intermetallic NbPtGa (P-62m, no. 189)
functional: DFT-PBEsol
enthalpy of formation: -0.54 eV/atom

intermetallic Sr4CuAuBi2 (P4/mmm, no. 123)
functional: DFT-HSE06
enthalpy of formation: -0.74 eV/atom

AlSiTaO6 (P42nm)
functional: MACE-MPA-0 (machine-learned potential)
enthalpy of formation: -2.96 eV/atom

AsBePRb4 (P1, no. 1)
functional: PET-MAD-S 1.6 (machine-learned potential)
enthalpy of formation: -0.50 eV/atom

Cd3MgSe3Te (Amm2, no. 38)
functional: BLYP
enthalpy of formation: -0.84 eV/atom

Sc2ZrNiCu2Al3 (Amm2)
functional: r²SCAN+rVV10
enthalpy of formation: -0.56 eV/atom

AgSb2Br12 (P-1)
functional: r²SCAN+D3(BJ)-ATM+SOC
remark: doubtful: it includes the strain energy of another functional's geometry
enthalpy of formation: -0.61 eV/atom

Cd3Mg2SSe3Te (Cm, no. 8)
functional: DFT-r2SCAN
enthalpy of formation: -1.00 eV/atom